Relaxed structures from a DFT study of Pt(MeCp)Me3 adsorbed on fluorinated anatase TiO2(101), with 5.2 terminal F and 5.2 bridging F per nm²

They can include metastable forms and reference structures, such as a clean host or a free molecule. Learned potentials proposed many of the starting structures, and made any amorphous part.

A slab (C9F24H16O84PtTi48), relaxed in r2SCAN+rVV10 with the first 42 atoms held:
182
Lattice="11.3252 0 0 0 10.2475 0 0 0 36" pbc="T T F"
F 3.767 3.546 5.002
F 7.538 3.544 5.002
F 11.314 3.545 5
F 1.879 8.669 5.002
F 5.65 8.667 5.001
F 9.429 8.669 5.001
F 3.764 1.224 6.089
F 7.542 1.224 6.09
F 11.317 1.224 6.089
F 1.877 6.347 6.089
F 5.652 6.347 6.089
F 9.429 6.348 6.089
Ti 3.766 3.128 6.697
Ti 7.542 3.128 6.697
Ti 11.317 3.127 6.695
Ti 1.878 8.25 6.697
Ti 5.652 8.25 6.696
Ti 9.428 8.251 6.696
O 1.878 3.411 6.979
O 5.653 3.412 6.982
O 9.428 3.411 6.98
O 3.765 8.535 6.982
O 7.541 8.535 6.98
O 11.316 8.536 6.98
O 3.765 4.921 7.495
O 7.541 4.921 7.494
O 11.316 4.92 7.494
O 1.878 10.044 7.495
O 5.653 10.044 7.493
O 9.428 10.045 7.494
Ti 3.766 0.142 7.724
Ti 7.541 0.141 7.724
Ti 11.317 0.142 7.724
Ti 1.879 5.265 7.725
Ti 5.654 5.265 7.725
Ti 9.43 5.266 7.725
O 3.767 1.957 8.402
O 7.542 1.957 8.403
O 11.316 1.958 8.403
O 1.879 7.081 8.402
O 5.655 7.081 8.403
O 9.43 7.081 8.403
O 1.878 4.924 9.57
O 5.653 4.924 9.57
O 9.429 4.924 9.57
O 3.766 10.048 9.57
O 7.541 10.048 9.569
O 11.316 10.048 9.57
Ti 3.766 1.678 10.264
Ti 7.541 1.677 10.264
Ti 11.316 1.677 10.265
Ti 1.878 6.801 10.265
Ti 5.654 6.801 10.266
Ti 9.43 6.8 10.266
O 1.879 2.023 10.465
O 5.654 2.023 10.465
O 9.429 2.022 10.466
O 3.766 7.146 10.465
O 7.542 7.145 10.466
O 11.317 7.145 10.466
O 3.766 3.507 11.035
O 7.541 3.508 11.035
O 11.316 3.507 11.035
O 1.879 8.631 11.033
O 5.654 8.631 11.032
O 9.429 8.631 11.033
Ti 1.878 3.857 11.218
Ti 5.654 3.858 11.216
Ti 9.429 3.857 11.218
Ti 3.766 8.98 11.216
Ti 7.542 8.98 11.216
Ti 11.316 8.981 11.218
O 3.766 0.59 11.908
O 7.542 0.59 11.908
O 11.316 0.59 11.909
O 1.879 5.713 11.91
O 5.653 5.714 11.909
O 9.43 5.713 11.909
O 1.877 3.556 13.103
O 5.653 3.557 13.101
O 9.429 3.556 13.103
O 3.767 8.678 13.1
O 7.54 8.678 13.099
O 11.317 8.68 13.101
Ti 3.765 0.29 13.771
Ti 7.542 0.289 13.772
Ti 11.316 0.288 13.774
Ti 1.878 5.411 13.776
Ti 5.654 5.413 13.775
Ti 9.43 5.411 13.775
O 1.878 0.642 13.973
O 5.654 0.639 13.974
O 9.429 0.642 13.973
O 3.766 5.765 13.976
O 7.542 5.763 13.973
O 11.317 5.762 13.977
O 3.765 2.121 14.549
O 9.43 7.245 14.548
O 7.541 2.121 14.551
O 11.317 2.122 14.554
O 1.878 7.245 14.551
O 5.654 7.245 14.554
Ti 1.878 2.465 14.741
Ti 5.654 2.466 14.734
Ti 9.429 2.465 14.743
Ti 3.766 7.587 14.739
Ti 7.543 7.587 14.739
Ti 11.317 7.587 14.743
O 1.883 4.35 15.438
O 5.654 4.351 15.436
O 9.428 4.352 15.438
O 3.758 9.475 15.43
O 7.55 9.471 15.428
O 11.315 9.472 15.435
O 1.88 2.194 16.622
O 5.648 2.195 16.613
O 9.43 2.197 16.62
O 3.761 7.321 16.623
O 7.547 7.316 16.619
O 11.316 7.316 16.621
Ti 1.879 4.037 17.266
Ti 5.656 4.036 17.262
Ti 9.43 4.033 17.263
Ti 3.763 9.16 17.252
Ti 7.545 9.159 17.253
Ti 11.313 9.152 17.26
O 3.768 4.369 17.526
O 7.542 4.372 17.52
O 11.317 4.373 17.517
O 1.876 9.497 17.513
O 5.652 9.5 17.485
O 9.43 9.488 17.517
O 7.546 0.759 18.015
O 11.311 0.758 18.035
O 1.882 5.882 18.046
O 5.654 5.884 18.029
O 9.429 5.882 18.05
O 3.763 0.755 18.054
Ti 1.868 1.046 18.304
Ti 5.654 1.041 18.283
Ti 9.425 1.042 18.317
Ti 3.769 6.165 18.315
Ti 7.543 6.168 18.314
Ti 11.316 6.165 18.326
F 1.875 2.946 18.919
F 5.665 2.934 18.916
F 9.43 2.942 18.92
F 3.781 8.081 18.92
F 7.525 8.078 18.916
F 11.324 8.068 18.922
F 1.852 0.633 20.021
F 5.692 0.573 19.985
F 9.407 0.619 20.023
F 11.321 5.748 20.029
F 3.788 5.778 20.031
F 7.517 5.772 20.027
H 3.852 2.219 20.878
H 3.536 9.339 20.951
H 6.226 8.669 21.111
H 4.861 3.373 21.79
C 4.079 2.619 21.867
H 5.804 7.198 21.979
C 3.68 9.398 22.017
H 7.027 0.774 22.052
C 6.013 8.266 22.101
H 3.177 3.075 22.28
H 6.747 2.506 22.363
H 1.781 0.08 22.733
H 6.905 8.363 22.719
C 4.842 8.941 22.718
C 6.636 1.5 22.765
Pt 4.648 1.035 23.044
C 2.752 9.918 22.961
H 7.172 1.425 23.711
C 4.633 9.2 24.103
H 5.335 3.331 24.182
C 3.342 9.796 24.25
C 4.785 2.46 24.531
H 3.771 2.751 24.807
H 5.318 8.957 24.901
H 2.897 10.116 25.18
H 5.298 2.018 25.384

A slab (C9F24H16O84PtTi48), relaxed in r2SCAN+rVV10 with the first 42 atoms held:
182
Lattice="11.3252 0 0 0 10.2475 0 0 0 36" pbc="T T F"
F 3.767 3.546 5.002
F 7.538 3.544 5.002
F 11.314 3.545 5
F 1.879 8.669 5.002
F 5.65 8.667 5.001
F 9.429 8.669 5.001
F 3.764 1.224 6.089
F 7.542 1.224 6.09
F 11.317 1.224 6.089
F 1.877 6.347 6.089
F 5.652 6.347 6.089
F 9.429 6.348 6.089
Ti 3.766 3.128 6.697
Ti 7.542 3.128 6.697
Ti 11.317 3.127 6.695
Ti 1.878 8.25 6.697
Ti 5.652 8.25 6.696
Ti 9.428 8.251 6.696
O 1.878 3.411 6.979
O 5.653 3.412 6.982
O 9.428 3.411 6.98
O 3.765 8.535 6.982
O 7.541 8.535 6.98
O 11.316 8.536 6.98
O 3.765 4.921 7.495
O 7.541 4.921 7.494
O 11.316 4.92 7.494
O 1.878 10.044 7.495
O 5.653 10.044 7.493
O 9.428 10.045 7.494
Ti 3.766 0.142 7.724
Ti 7.541 0.141 7.724
Ti 11.317 0.142 7.724
Ti 1.879 5.265 7.725
Ti 5.654 5.265 7.725
Ti 9.43 5.266 7.725
O 3.767 1.957 8.402
O 7.542 1.957 8.403
O 11.316 1.958 8.403
O 1.879 7.081 8.402
O 5.655 7.081 8.403
O 9.43 7.081 8.403
O 1.878 4.924 9.57
O 5.653 4.924 9.57
O 9.429 4.924 9.57
O 3.766 10.048 9.57
O 7.541 10.048 9.57
O 11.316 10.048 9.57
Ti 3.765 1.678 10.265
Ti 7.541 1.678 10.265
Ti 11.316 1.677 10.265
Ti 1.878 6.801 10.265
Ti 5.654 6.802 10.266
Ti 9.429 6.801 10.266
O 1.878 2.023 10.465
O 5.653 2.023 10.465
O 9.428 2.022 10.466
O 3.766 7.146 10.465
O 7.542 7.146 10.465
O 11.316 7.146 10.466
O 3.765 3.507 11.034
O 7.541 3.508 11.034
O 11.316 3.507 11.035
O 1.878 8.631 11.034
O 5.654 8.631 11.033
O 9.429 8.631 11.035
Ti 1.878 3.857 11.218
Ti 5.653 3.857 11.215
Ti 9.429 3.857 11.217
Ti 3.765 8.98 11.216
Ti 7.542 8.981 11.215
Ti 11.316 8.982 11.218
O 3.764 0.59 11.908
O 7.54 0.59 11.908
O 11.316 0.59 11.909
O 1.878 5.714 11.91
O 5.653 5.714 11.909
O 9.429 5.714 11.909
O 1.878 3.556 13.104
O 5.653 3.556 13.101
O 9.428 3.556 13.102
O 3.766 8.679 13.1
O 7.541 8.68 13.101
O 11.317 8.68 13.103
Ti 3.764 0.289 13.772
Ti 7.541 0.291 13.773
Ti 11.315 0.287 13.775
Ti 1.877 5.411 13.775
Ti 5.653 5.414 13.774
Ti 9.43 5.411 13.774
O 1.877 0.641 13.975
O 5.652 0.642 13.973
O 9.428 0.641 13.973
O 3.765 5.765 13.974
O 7.541 5.764 13.975
O 11.316 5.764 13.976
O 3.764 2.122 14.552
O 7.54 2.122 14.552
O 11.316 2.122 14.551
O 1.877 7.246 14.552
O 5.653 7.245 14.553
O 9.429 7.245 14.551
Ti 1.876 2.464 14.743
Ti 5.652 2.466 14.733
Ti 9.429 2.464 14.741
Ti 3.764 7.587 14.738
Ti 7.542 7.589 14.735
Ti 11.316 7.589 14.745
O 9.431 4.349 15.435
O 1.877 4.35 15.439
O 5.649 4.351 15.433
O 3.761 9.475 15.431
O 7.541 9.475 15.432
O 11.311 9.475 15.438
O 1.874 2.194 16.623
O 5.651 2.196 16.617
O 9.433 2.194 16.62
O 3.761 7.32 16.62
O 7.548 7.319 16.617
O 11.318 7.319 16.623
Ti 1.874 4.03 17.264
Ti 5.651 4.04 17.259
Ti 9.432 4.033 17.26
Ti 3.76 9.161 17.254
Ti 7.541 9.162 17.256
Ti 11.314 9.154 17.264
O 3.763 4.372 17.516
O 7.541 4.374 17.505
O 11.316 4.37 17.521
O 1.875 9.496 17.515
O 5.649 9.501 17.502
O 9.426 9.49 17.524
O 3.763 0.76 18.035
O 7.54 0.76 18.028
O 5.653 5.884 18.029
O 9.429 5.885 18.034
O 11.314 0.756 18.05
O 1.876 5.881 18.051
Ti 1.875 1.041 18.321
Ti 5.65 1.05 18.284
Ti 9.427 1.044 18.316
Ti 3.76 6.166 18.309
Ti 7.543 6.166 18.292
Ti 11.314 6.167 18.328
F 1.879 2.941 18.923
F 5.655 2.949 18.914
F 9.419 2.946 18.918
F 3.767 8.077 18.917
F 7.501 8.072 18.915
F 11.315 8.068 18.925
F 1.899 0.618 20.03
F 5.664 0.625 20.003
F 9.414 0.631 20.025
F 7.545 5.748 20.008
F 11.299 5.75 20.032
F 3.794 5.765 20.022
H 5.285 8.504 20.8
H 8.714 8.51 21.015
H 6.128 6.135 21.761
C 5.32 8.209 21.837
H 7.306 0.565 21.874
H 8.969 7.045 21.998
C 8.869 8.132 22.025
H 4.893 0.787 22.238
C 5.752 6.959 22.346
H 3.302 0.072 22.382
H 9.766 8.583 22.446
C 7.729 0.284 22.838
H 8.808 0.413 22.816
C 4.287 0.126 22.857
C 4.878 9.015 22.944
Pt 7.21 8.555 23.159
H 7.293 0.877 23.643
H 4.168 0.569 23.845
C 5.609 6.984 23.767
C 5.075 8.258 24.128
H 5.845 6.176 24.442
H 9.33 9.3 24.584
C 8.442 8.707 24.796
H 8.741 7.693 25.071
H 4.84 8.591 25.128
H 7.892 9.161 25.621

A slab (C9F24H16O84PtTi48), relaxed in r2SCAN+rVV10 with the first 42 atoms held:
182
Lattice="11.3252 0 0 0 10.2475 0 0 0 36" pbc="T T F"
F 3.767 3.546 5.002
F 7.538 3.544 5.002
F 11.314 3.545 5
F 1.879 8.669 5.002
F 5.65 8.667 5.001
F 9.429 8.669 5.001
F 3.764 1.224 6.089
F 7.542 1.224 6.09
F 11.317 1.224 6.089
F 1.877 6.347 6.089
F 5.652 6.347 6.089
F 9.429 6.348 6.089
Ti 3.766 3.128 6.697
Ti 7.542 3.128 6.697
Ti 11.317 3.127 6.695
Ti 1.878 8.25 6.697
Ti 5.652 8.25 6.696
Ti 9.428 8.251 6.696
O 1.878 3.411 6.979
O 5.653 3.412 6.982
O 9.428 3.411 6.98
O 3.765 8.535 6.982
O 7.541 8.535 6.98
O 11.316 8.536 6.98
O 3.765 4.921 7.495
O 7.541 4.921 7.494
O 11.316 4.92 7.494
O 1.878 10.044 7.495
O 5.653 10.044 7.493
O 9.428 10.045 7.494
Ti 3.766 0.142 7.724
Ti 7.541 0.141 7.724
Ti 11.317 0.142 7.724
Ti 1.879 5.265 7.725
Ti 5.654 5.265 7.725
Ti 9.43 5.266 7.725
O 3.767 1.957 8.402
O 7.542 1.957 8.403
O 11.316 1.958 8.403
O 1.879 7.081 8.402
O 5.655 7.081 8.403
O 9.43 7.081 8.403
O 1.878 4.924 9.57
O 5.653 4.924 9.57
O 9.429 4.924 9.57
O 3.766 10.048 9.57
O 7.54 10.048 9.57
O 11.316 10.048 9.57
Ti 3.765 1.677 10.265
Ti 7.541 1.678 10.265
Ti 11.316 1.677 10.265
Ti 1.878 6.801 10.265
Ti 5.653 6.801 10.265
Ti 9.43 6.801 10.266
O 1.878 2.022 10.465
O 5.653 2.022 10.465
O 9.429 2.022 10.466
O 3.766 7.146 10.465
O 7.542 7.146 10.465
O 11.316 7.146 10.466
O 3.766 3.507 11.034
O 7.541 3.508 11.033
O 11.316 3.507 11.034
O 1.878 8.631 11.034
O 5.653 8.631 11.033
O 9.429 8.631 11.035
Ti 1.878 3.857 11.219
Ti 5.653 3.857 11.216
Ti 9.429 3.857 11.217
Ti 3.766 8.981 11.216
Ti 7.541 8.981 11.214
Ti 11.317 8.982 11.219
O 3.765 0.59 11.909
O 7.541 0.59 11.908
O 11.317 0.59 11.91
O 1.878 5.714 11.91
O 5.653 5.714 11.909
O 9.43 5.713 11.909
O 1.878 3.556 13.103
O 5.654 3.556 13.101
O 9.428 3.555 13.101
O 3.766 8.679 13.101
O 7.54 8.68 13.1
O 11.317 8.681 13.104
Ti 3.765 0.289 13.774
Ti 7.541 0.291 13.772
Ti 11.316 0.287 13.775
Ti 1.878 5.411 13.775
Ti 5.652 5.413 13.774
Ti 9.43 5.412 13.774
O 1.878 0.639 13.976
O 5.653 0.641 13.973
O 9.429 0.642 13.973
O 3.765 5.766 13.974
O 7.541 5.764 13.974
O 11.317 5.764 13.976
O 9.429 7.245 14.548
O 3.765 2.121 14.55
O 7.541 2.122 14.553
O 11.316 2.122 14.551
O 1.878 7.246 14.552
O 5.653 7.245 14.554
Ti 1.877 2.463 14.744
Ti 5.652 2.464 14.737
Ti 9.43 2.465 14.74
Ti 3.764 7.59 14.74
Ti 7.542 7.589 14.732
Ti 11.316 7.588 14.745
O 1.881 4.349 15.437
O 5.649 4.349 15.432
O 9.431 4.35 15.433
O 3.764 9.475 15.434
O 7.545 9.475 15.431
O 11.313 9.475 15.44
O 1.876 2.193 16.622
O 5.648 2.194 16.618
O 9.434 2.194 16.621
O 3.759 7.321 16.621
O 7.548 7.32 16.615
O 11.315 7.318 16.622
Ti 1.877 4.028 17.261
Ti 5.649 4.036 17.258
Ti 9.435 4.033 17.259
Ti 3.763 9.163 17.261
Ti 7.542 9.168 17.255
Ti 11.316 9.154 17.265
O 3.764 4.369 17.518
O 7.542 4.373 17.5
O 11.318 4.371 17.513
O 1.877 9.497 17.518
O 5.652 9.502 17.504
O 9.429 9.49 17.529
O 3.765 0.76 18.045
O 7.541 0.763 18.021
O 1.88 5.881 18.045
O 5.651 5.885 18.017
O 9.431 5.883 18.042
O 11.313 0.756 18.053
Ti 1.876 1.041 18.328
Ti 5.652 1.046 18.302
Ti 9.429 1.046 18.316
Ti 3.764 6.17 18.304
Ti 7.543 6.165 18.276
Ti 11.32 6.163 18.326
F 1.876 2.942 18.923
F 5.662 2.949 18.917
F 9.425 2.952 18.917
F 0.007 8.061 18.924
F 3.784 8.075 18.918
F 7.511 8.074 18.91
F 1.882 0.62 20.031
F 5.675 0.626 20.015
F 9.388 0.652 20.029
F 11.317 5.725 20.027
F 3.794 5.773 20.021
F 7.513 5.761 19.998
H 9.195 7.943 20.715
H 6.046 7.785 20.898
C 9.629 8.092 21.705
H 5.941 5.152 21.814
H 10.515 7.472 21.816
H 9.893 9.145 21.823
C 6.144 7.94 21.96
H 8.602 5.307 22.065
H 6.688 10.099 22.101
H 4.43 5.487 22.642
C 6.483 9.165 22.599
C 5.518 5.543 22.739
C 8.92 5.727 23.017
C 5.929 6.951 22.967
H 10.005 5.706 23.088
Pt 8.191 7.661 23.102
H 5.817 4.903 23.569
H 8.485 5.176 23.852
C 6.487 8.933 24.009
C 6.146 7.572 24.238
H 10.621 7.632 24.163
C 9.639 7.915 24.537
H 9.643 8.974 24.806
H 6.707 9.669 24.767
H 6.046 7.088 25.197
H 9.396 7.315 25.414

A slab (C9F24H16O84PtTi48), relaxed in r2SCAN+rVV10 with the first 42 atoms held:
182
Lattice="11.3252 0 0 0 10.2475 0 0 0 36" pbc="T T F"
F 3.767 3.546 5.002
F 7.538 3.544 5.002
F 11.314 3.545 5
F 1.879 8.669 5.002
F 5.65 8.667 5.001
F 9.429 8.669 5.001
F 3.764 1.224 6.089
F 7.542 1.224 6.09
F 11.317 1.224 6.089
F 1.877 6.347 6.089
F 5.652 6.347 6.089
F 9.429 6.348 6.089
Ti 3.766 3.128 6.697
Ti 7.542 3.128 6.697
Ti 11.317 3.127 6.695
Ti 1.878 8.25 6.697
Ti 5.652 8.25 6.696
Ti 9.428 8.251 6.696
O 1.878 3.411 6.979
O 5.653 3.412 6.982
O 9.428 3.411 6.98
O 3.765 8.535 6.982
O 7.541 8.535 6.98
O 11.316 8.536 6.98
O 3.765 4.921 7.495
O 7.541 4.921 7.494
O 11.316 4.92 7.494
O 1.878 10.044 7.495
O 5.653 10.044 7.493
O 9.428 10.045 7.494
Ti 3.766 0.142 7.724
Ti 7.541 0.141 7.724
Ti 11.317 0.142 7.724
Ti 1.879 5.265 7.725
Ti 5.654 5.265 7.725
Ti 9.43 5.266 7.725
O 3.767 1.957 8.402
O 7.542 1.957 8.403
O 11.316 1.958 8.403
O 1.879 7.081 8.402
O 5.655 7.081 8.403
O 9.43 7.081 8.403
O 1.878 4.924 9.57
O 5.654 4.924 9.571
O 9.429 4.924 9.57
O 3.766 10.048 9.57
O 7.54 10.048 9.57
O 11.316 10.048 9.57
Ti 3.767 1.678 10.265
Ti 7.541 1.678 10.265
Ti 11.316 1.678 10.265
Ti 1.879 6.8 10.265
Ti 5.654 6.8 10.265
Ti 9.429 6.801 10.266
O 1.879 2.023 10.465
O 5.654 2.023 10.465
O 9.429 2.023 10.466
O 3.766 7.146 10.465
O 7.541 7.146 10.466
O 11.317 7.146 10.465
O 3.767 3.507 11.035
O 7.541 3.508 11.035
O 11.316 3.507 11.035
O 1.879 8.631 11.034
O 5.654 8.631 11.034
O 9.429 8.631 11.033
Ti 1.879 3.857 11.219
Ti 5.654 3.857 11.219
Ti 9.429 3.857 11.217
Ti 3.766 8.981 11.215
Ti 7.541 8.98 11.214
Ti 11.317 8.981 11.216
O 3.767 0.59 11.908
O 7.541 0.59 11.908
O 11.317 0.59 11.908
O 1.879 5.714 11.91
O 5.653 5.713 11.911
O 9.429 5.714 11.91
O 1.88 3.555 13.102
O 5.654 3.556 13.104
O 9.429 3.556 13.102
O 3.767 8.68 13.101
O 7.542 8.68 13.1
O 11.316 8.68 13.101
Ti 3.767 0.29 13.773
Ti 7.541 0.291 13.771
Ti 11.317 0.289 13.773
Ti 1.878 5.41 13.775
Ti 5.654 5.41 13.776
Ti 9.43 5.412 13.775
O 1.879 0.641 13.972
O 5.654 0.642 13.974
O 9.429 0.641 13.972
O 3.766 5.763 13.977
O 7.541 5.764 13.976
O 11.316 5.764 13.975
O 3.767 2.122 14.554
O 7.541 2.121 14.554
O 11.317 2.121 14.551
O 1.879 7.245 14.551
O 5.654 7.245 14.55
O 9.429 7.245 14.551
Ti 1.879 2.462 14.743
Ti 5.654 2.464 14.745
Ti 9.43 2.464 14.74
Ti 3.766 7.59 14.735
Ti 7.541 7.589 14.733
Ti 11.317 7.59 14.739
O 1.876 4.347 15.436
O 9.43 4.348 15.435
O 5.655 4.35 15.44
O 3.767 9.476 15.434
O 7.54 9.476 15.431
O 11.317 9.477 15.433
O 1.879 2.19 16.621
O 5.653 2.194 16.625
O 9.432 2.192 16.62
O 3.768 7.321 16.619
O 7.54 7.321 16.619
O 11.317 7.323 16.619
Ti 1.873 4.025 17.26
Ti 5.652 4.029 17.264
Ti 9.433 4.029 17.26
Ti 3.766 9.166 17.259
Ti 7.542 9.171 17.255
Ti 11.318 9.161 17.259
O 3.765 4.368 17.512
O 7.541 4.37 17.515
O 11.316 4.362 17.521
O 1.879 9.5 17.512
O 5.653 9.499 17.517
O 9.43 9.5 17.511
O 7.542 0.761 18.037
O 11.317 0.761 18.046
O 1.873 5.881 18.021
O 5.652 5.881 18.046
O 9.433 5.883 18.022
O 3.769 0.759 18.052
Ti 1.878 1.041 18.329
Ti 5.654 1.042 18.326
Ti 9.432 1.045 18.314
Ti 3.759 6.165 18.286
Ti 7.546 6.168 18.281
Ti 11.317 6.169 18.309
F 1.883 2.941 18.924
F 5.654 2.943 18.928
F 9.422 2.945 18.92
F 3.759 8.075 18.913
F 7.539 8.083 18.911
F 11.315 8.072 18.916
F 1.879 0.611 20.03
F 5.68 0.612 20.033
F 9.424 0.626 20.024
F 3.736 5.778 20.007
F 7.565 5.801 20.01
F 11.315 5.766 20.02
H 5.687 7.74 20.56
H 5.931 4.546 21.423
H 8.292 8.18 21.399
C 5.513 7.963 21.598
H 7.912 9.861 21.735
H 3.358 7.458 21.882
H 4.345 4.512 22.231
C 7.883 8.851 22.154
C 4.283 7.824 22.297
C 5.424 4.569 22.388
H 8.194 5.864 22.415
C 6.484 8.496 22.495
H 5.759 3.733 22.999
H 8.528 8.835 23.033
Pt 5.799 6.371 23.301
C 7.748 5.683 23.392
H 7.782 4.62 23.621
C 4.497 8.254 23.644
C 5.852 8.665 23.768
H 8.264 6.247 24.169
H 3.754 8.267 24.427
H 6.324 9.061 24.654
C 5.569 5.425 25.108
H 6.136 4.497 25.16
H 4.505 5.205 25.224
H 5.892 6.093 25.907

A slab (C9F24H16O84PtTi48), relaxed in r2SCAN+rVV10 with the first 42 atoms held:
182
Lattice="11.3252 0 0 0 10.2475 0 0 0 36" pbc="T T F"
F 3.767 3.546 5.002
F 7.538 3.544 5.002
F 11.314 3.545 5
F 1.879 8.669 5.002
F 5.65 8.667 5.001
F 9.429 8.669 5.001
F 3.764 1.224 6.089
F 7.542 1.224 6.09
F 11.317 1.224 6.089
F 1.877 6.347 6.089
F 5.652 6.347 6.089
F 9.429 6.348 6.089
Ti 3.766 3.128 6.697
Ti 7.542 3.128 6.697
Ti 11.317 3.127 6.695
Ti 1.878 8.25 6.697
Ti 5.652 8.25 6.696
Ti 9.428 8.251 6.696
O 1.878 3.411 6.979
O 5.653 3.412 6.982
O 9.428 3.411 6.98
O 3.765 8.535 6.982
O 7.541 8.535 6.98
O 11.316 8.536 6.98
O 3.765 4.921 7.495
O 7.541 4.921 7.494
O 11.316 4.92 7.494
O 1.878 10.044 7.495
O 5.653 10.044 7.493
O 9.428 10.045 7.494
Ti 3.766 0.142 7.724
Ti 7.541 0.141 7.724
Ti 11.317 0.142 7.724
Ti 1.879 5.265 7.725
Ti 5.654 5.265 7.725
Ti 9.43 5.266 7.725
O 3.767 1.957 8.402
O 7.542 1.957 8.403
O 11.316 1.958 8.403
O 1.879 7.081 8.402
O 5.655 7.081 8.403
O 9.43 7.081 8.403
O 1.878 4.924 9.57
O 5.653 4.924 9.57
O 9.429 4.924 9.57
O 3.766 10.048 9.57
O 7.541 10.048 9.571
O 11.316 10.048 9.57
Ti 3.766 1.677 10.265
Ti 7.542 1.677 10.265
Ti 11.316 1.677 10.265
Ti 1.878 6.802 10.265
Ti 5.654 6.802 10.265
Ti 9.429 6.801 10.266
O 1.879 2.022 10.465
O 5.654 2.022 10.465
O 9.429 2.022 10.466
O 3.766 7.147 10.464
O 7.542 7.147 10.465
O 11.316 7.147 10.465
O 3.766 3.507 11.034
O 7.541 3.507 11.034
O 11.316 3.507 11.034
O 1.878 8.631 11.034
O 5.654 8.631 11.035
O 9.429 8.631 11.036
Ti 1.878 3.857 11.215
Ti 5.654 3.857 11.215
Ti 9.429 3.857 11.217
Ti 3.766 8.981 11.217
Ti 7.542 8.981 11.218
Ti 11.316 8.982 11.217
O 3.766 0.59 11.909
O 7.542 0.59 11.911
O 11.316 0.59 11.91
O 1.878 5.714 11.908
O 5.654 5.714 11.908
O 9.429 5.713 11.909
O 1.878 3.556 13.102
O 5.655 3.556 13.101
O 9.429 3.555 13.102
O 3.765 8.679 13.102
O 7.54 8.679 13.104
O 11.317 8.68 13.103
Ti 3.766 0.288 13.774
Ti 7.542 0.287 13.775
Ti 11.316 0.288 13.775
Ti 1.879 5.415 13.773
Ti 5.653 5.415 13.771
Ti 9.429 5.412 13.773
O 1.878 0.64 13.976
O 5.654 0.64 13.975
O 9.429 0.641 13.976
O 3.766 5.768 13.97
O 7.541 5.764 13.974
O 11.317 5.765 13.974
O 3.766 2.122 14.549
O 7.542 2.122 14.553
O 11.317 2.122 14.553
O 1.878 7.245 14.555
O 5.654 7.245 14.554
O 9.429 7.245 14.551
Ti 1.879 2.466 14.736
Ti 5.654 2.465 14.734
Ti 9.429 2.465 14.741
Ti 3.766 7.589 14.741
Ti 7.542 7.587 14.742
Ti 11.316 7.588 14.74
O 1.884 4.352 15.434
O 5.648 4.353 15.432
O 9.431 4.352 15.434
O 3.767 9.474 15.434
O 7.546 9.472 15.438
O 11.314 9.473 15.438
O 1.879 2.197 16.62
O 5.652 2.197 16.616
O 9.43 2.198 16.623
O 3.766 7.32 16.622
O 7.544 7.314 16.623
O 11.31 7.316 16.622
Ti 1.879 4.043 17.258
Ti 5.653 4.045 17.255
Ti 9.428 4.036 17.259
Ti 7.548 9.147 17.261
Ti 3.767 9.161 17.261
Ti 11.312 9.151 17.261
O 3.767 4.369 17.53
O 7.542 4.382 17.503
O 11.315 4.378 17.51
O 1.877 9.495 17.511
O 5.658 9.493 17.512
O 9.43 9.49 17.523
O 3.768 0.764 18.025
O 7.546 0.755 18.035
O 11.314 0.757 18.04
O 1.878 5.886 18.032
O 5.651 5.884 18.045
O 9.428 5.882 18.057
Ti 1.874 1.042 18.287
Ti 5.662 1.041 18.284
Ti 9.429 1.046 18.317
Ti 3.765 6.175 18.316
Ti 7.542 6.163 18.326
Ti 11.316 6.167 18.317
F 1.861 2.954 18.915
F 5.694 2.952 18.905
F 9.424 2.951 18.92
F 3.769 8.081 18.918
F 7.539 8.06 18.927
F 11.323 8.065 18.923
F 9.426 0.644 20.027
F 1.906 0.66 20.012
F 5.635 0.666 20.011
F 0.01 5.739 20.026
F 7.522 5.719 20.029
F 3.742 5.785 20.031
H 3.765 2.539 20.517
C 3.933 3.13 21.4
H 6.125 3.481 21.373
H 1.024 4.065 21.48
H 1.243 2.34 21.729
C 5.17 3.626 21.852
H 3.921 10.166 22.03
C 1.446 3.32 22.162
C 2.903 3.55 22.318
H 6.367 0.68 22.436
H 2.444 0.476 22.866
C 3.513 0.285 22.971
H 0.924 3.407 23.116
C 4.942 4.354 23.067
Pt 4.392 2.101 23.418
C 3.55 4.285 23.352
C 6.109 0.956 23.457
H 5.691 4.873 23.645
H 3.689 9.81 23.765
H 6.891 1.582 23.892
H 5.973 0.06 24.059
H 3.054 4.731 24.201
C 4.102 1.633 25.391
H 4.492 0.647 25.641
H 3.031 1.657 25.606
H 4.603 2.386 26.003
